Calculations on Ca2RhO4 in Cmce with rSCAN yield a density of states within about 0.4 eV of the Fermi energy of 0.386 states/eV per atom, a spin polarization ratio near the Fermi energy of -59.54 % and a largest single-site spin moment (m_max) of 0.628 Bohr magnetons.

Calculations on MnFe2Pd3Ni6 in Pm (-0.75% axial strain in the [001] direction) with PBEsol yield a density of states within about 0.4 eV of the Fermi energy of 0.777 states/eV per atom, a spin polarization ratio near the Fermi energy of -40.27 %, a largest single-site spin moment (m_max) of 3.434 Bohr magnetons, an elastic strain energy of 0.436 meV/atom and a uniaxial tensile stress (negative in compression) of -1.563 GPa.

Calculations on Mo2RuCuAl8 in Pmm2 (-1% (001) biaxial strain) with r2SCAN yield a density of states within about 0.4 eV of the Fermi energy of 0.433 states/eV per atom, an elastic strain energy of 3.654 meV/atom and a mean in-plane stress σ∥ (positive = tensile) of -3.404 GPa.

With PBEsol, we obtain for VSn4S9Se in P3m1 a density of states within about 0.4 eV of the Fermi energy of 0.193 states/eV per atom, a spin polarization ratio near the Fermi energy of 76.12 % and a largest single-site spin moment (m_max) of 1.202 Bohr magnetons.

With PBE, we obtain for NbW2MoS8 in Pmm2 a density of states within about 0.4 eV of the Fermi energy of 0.236 states/eV per atom.

Calculations on Ta10Ge3Si3 in Fmm2 (+1.6% axial strain in the [100] direction) with PBE yield a density of states within about 0.4 eV of the Fermi energy of 0.378 states/eV per atom, an elastic strain energy of 3.301 meV/atom and a uniaxial tensile stress (negative in compression) of 4.321 GPa.

Calculations on Hf3ZrTi2N6 in Pm with RPBE yield a density of states within about 0.4 eV of the Fermi energy of 0.369 states/eV per atom.

With LDA, we obtain for WMo3N2 in Pmm2 a density of states within about 0.4 eV of the Fermi energy of 0.612 states/eV per atom.

Calculations on Ta4WTi2C7 in Cm (-0.8% (001) biaxial strain) with LAK (remark: doubtful: the average over energy may be far from the value at the Fermi level itself, and can even change the other way) yield a density of states within about 0.4 eV of the Fermi energy of 0.287 states/eV per atom.

Calculations on CaMn4O8 in R-3m (-0.5% (0001) biaxial strain) with PBE yield a density of states within about 0.4 eV of the Fermi energy of 0.355 states/eV per atom, a spin polarization ratio near the Fermi energy of -99.23 % and a largest single-site spin moment (m_max) of 2.462 Bohr magnetons.

With PBE, we obtain for IrCo in R-3m (+2.4% axial strain in the [0001] direction) a density of states within about 0.4 eV of the Fermi energy of 1.282 states/eV per atom and a largest single-site spin moment (m_max) of 1.545 Bohr magnetons.

With LDA, we obtain for Cr2NiO3 in P-3m1 a density of states within about 0.4 eV of the Fermi energy of 0.790 states/eV per atom and a largest single-site spin moment (m_max) of 3.062 Bohr magnetons.

Calculations on NbVN2 in Ama2 with PBE yield a density of states within about 0.4 eV of the Fermi energy of 0.332 states/eV per atom and a configurational energy (P-6m2 ordering taken as zero) of -20.18 meV/atom.

Calculations on Cu2SSe in P3m1 with rev-vdW-DF2 yield a density of states within about 0.4 eV of the Fermi energy of 0.332 states/eV per atom.

With LDA, we obtain for Ba4MoWCr2O12 in I4/mmm (fixed Sr4MoWCr2O12 cell) a density of states within about 0.4 eV of the Fermi energy of 0.341 states/eV per atom, a spin polarization ratio near the Fermi energy of 30.94 % and a largest single-site spin moment (m_max) of 1.905 Bohr magnetons.

Calculations on PbVO3 in P4mm (FM ordering) with WC yield a density of states within about 0.4 eV of the Fermi energy of 0.349 states/eV per atom, a spin polarization ratio near the Fermi energy of 94.11 % and a largest single-site spin moment (m_max) of 0.778 Bohr magnetons.

Calculations on VTaO4 in I-4m2 (AFM stacking of FM (101) layers) with r2SCAN (remark: doubtful) yield a density of states within about 0.4 eV of the Fermi energy of 0.235 states/eV per atom.

Calculations on Ag2SiO3 in Pmmn with PBEsol (remark: doubtful) yield a density of states within about 0.4 eV of the Fermi energy of 0.075 states/eV per atom.

With LDA, we obtain for TiPt3SSe7 in Pm (+0.8% axial strain in the [010] direction) a density of states within about 0.4 eV of the Fermi energy of 0.236 states/eV per atom.

Calculations on WMoTe4 in P21/m (+2.4% (001) biaxial strain) with r2SCAN yield a density of states within about 0.4 eV of the Fermi energy of 0.323 states/eV per atom.

Calculations on NiCuIn2 in C2/m with LDA yield a density of states within about 0.4 eV of the Fermi energy of 0.369 states/eV per atom.

Calculations on Ti2CrN3 in Immm with PBE yield a density of states within about 0.4 eV of the Fermi energy of 0.373 states/eV per atom, a spin polarization ratio near the Fermi energy of -11.45 % and a largest single-site spin moment (m_max) of 2.448 Bohr magnetons.

With GFN1-xTB (tight binding), we obtain for SbB5P6 in Cm a density of states within about 0.4 eV of the Fermi energy of 0.121 states/eV per atom.

With LDA, we obtain for SnPd4Te5Se5 in P3m1 (-2.25% uniaxial deformation along [1-100], cell otherwise fixed) a density of states within about 0.4 eV of the Fermi energy of 0.484 states/eV per atom.

With revTPSS, we obtain for Hf8C5 in R-3m a density of states within about 0.4 eV of the Fermi energy of 0.401 states/eV per atom.

Calculations on InCu3O2 in Pmma with WC yield a density of states within about 0.4 eV of the Fermi energy of 0.169 states/eV per atom.

Calculations on Co2Ni2SnSi7 in Fmm2 (fixed Co2Ni2Si7Ge cell) with r2SCAN yield a density of states within about 0.4 eV of the Fermi energy of 0.175 states/eV per atom.

Calculations on Si8GeCSn6 in Cm (+2.4% axial strain in the [001] direction) with PBEsol yield a density of states within about 0.4 eV of the Fermi energy of 0.219 states/eV per atom.

Calculations on TaNbN2 in P321 (+0.75% axial strain in the [1-100] direction) with PBE yield a density of states within about 0.4 eV of the Fermi energy of 0.119 states/eV per atom.

Calculations on TiMoSSe3 in P3m1 ((0001)-plane biaxial strain: -3%, cell clamped out of plane) with GFN1-xTB (tight binding) (remark: doubtful: it relaxed to a cell whose proportions differ from the given one's by over 8%) yield a density of states within about 0.4 eV of the Fermi energy of 0.443 states/eV per atom, an elastic strain energy of 16.41 meV/atom and a mean in-plane stress σ∥ (positive = tensile) of -5.054 GPa.

With r2SCAN, we obtain for Ti3VO8 in P-4m2 (+3% uniaxial strain along [001]) (remark: doubtful: the average over energy may be far from the value at the Fermi level itself, and can even change the other way) a density of states within about 0.4 eV of the Fermi energy of 0.223 states/eV per atom and a spin polarization ratio near the Fermi energy of 99.37 %.

With vdW-DF2, we obtain for NbMo3Se8 in Pmm2 (-2.25% (001) biaxial strain) (remark: doubtful) a density of states within about 0.4 eV of the Fermi energy of 0.276 states/eV per atom.